First-principles data

Calculations on KAsBr4 (space group C2/c, monoclinic) with r²SCAN+rVV10 yield an electron mass (at 3° from c) of 1.2 m_e, an electron mass (along b) of 1.4 m_e and an electron mass (at 3° from the normal to the bc plane) of 2.2 m_e.
Calculations on C7H16B9N (space group Cc, monoclinic) with r²SCAN+rVV10 yield an energy above hull of 208 meV/atom, a cohesive energy of 4.70 eV/atom and a density of 1.24 g/cm³.
With r2SCAN meta-GGA, we obtain for intermetallic Ti5Bi4 (space group I4/m, tetragonal) a formation energy of -0.26 eV/atom.
With r2SCAN meta-GGA, we obtain for palladium gold boride (Pd3AuB) (space group Pm-3m, cubic) a plasma frequency of 2.77 eV, a rms Fermi velocity of 7.08 ×10⁵ m/s and a resistivity times mean free path of 46.8 ×10⁻¹⁶ Ω m².
Calculations on Hg2CdTe2S (space group Cmc2_1, orthorhombic) with r²SCAN+rVV10 yield a bulk modulus of 48 GPa.
With r²SCAN+rVV10, we obtain for SbN2H6F5 (space group Pnma) a nearest neighbours (N–H) of 1.03 Å, a nearest neighbours (H–F) of 1.56 Å and a nearest neighbours (Sb–F) of 1.95 Å.
With r2SCAN meta-GGA, we obtain for intermetallic TaZn (space group Cmme, orthorhombic) a wavelength (dip in reflectance) of 460 nm and a reflectance (dip in reflectance) of 48 %.
With r2SCAN meta-GGA, we obtain for aluminum titanium vanadium sulfide (AlTi2V2S8) (space group Imm2, orthorhombic) a bulk over shear modulus of 1.75, a longitudinal sound speed of 6.19 km/s, a transverse sound speed of 3.52 km/s, a mean sound speed of 3.92 km/s, a Debye temperature of 439 K and a minimum lattice thermal conductivity of 1.0 W/(m K).